Crystal  System  Theory  Remark  Result
amorphous indium gallium oxide with an atomic In:Ga ratio of 3:1  O atom (bonded to 4 In; 2.93 Å from the defect) at an O vacancy holding one H (charge +1; as H on metal; the missing O was bonded to 4 In; nearest metals In at 2.0 Å, In at 2.4 Å, In at 2.5 Å, In at 2.6 Å and In at 3.2 Å)  HSE06 on r2SCAN geometries  such values missed their lab check; a learned potential made the glass  quadrupole coupling C_Q of ¹⁷O 2.73 MHz
low-cristobalite SiO2 (101) facet carrying trimethylsilyloxy groups at 2.4/nm² and OH at 2.4/nm²  C atom (bonded to 2 H, C and Al; C-C 1.53 Å, C-Al 1.98 Å) of intact adsorbed AlEt3, at a coverage of 0.61/nm²  r2SCAN on r2SCAN+rVV10 geometries  one of several forms of this termination  Bader charge of C (ground state) -0.63 e; Bader charge of C (with the core hole, counting its charge) -1.32 e; adsorbate's gain of Bader electrons with the core hole (which overstates the charge transfer) 0.11
amorphous In-Ga-Zn oxide (In:Ga:Zn = 3:1:1)  O atom (bonded to 2 In and 1 Ga; 2.83 Å from the defect) at an O vacancy holding one H (charge +1; as H on metal; the missing O was bonded to 2 In, 1 Ga and 1 Zn; nearest metals Ga at 1.9 Å, In at 2.4 Å, In at 2.5 Å, Zn at 2.6 Å and In at 3.4 Å)  HSE06 on r2SCAN geometries  such values missed their lab check; a learned potential made the glass  quadrupole coupling C_Q of ¹⁷O 3.95 MHz
unsupported (011) nanosheet comprising 7 cationic layers of orthorhombic Pca21-HfO2  polar axis [001], no adsorbates  r2SCAN+rVV10  not checked against measurements; it may have no barrier to the lower form; only metastable  mean bond length in cation layer 1 (counted from the polarization's positive face) 2.068 Å; mean bond length in cation layer 2 (counted from the polarization's positive face) 2.136 Å; mean bond length in cation layer 3 (counted from the polarization's positive face) 2.107 Å; mean bond length in cation layer 4 (counted from the polarization's positive face) 2.116 Å; mean bond length in cation layer 5 (counted from the polarization's positive face) 2.118 Å; mean bond length in cation layer 6 (counted from the polarization's positive face) 2.124 Å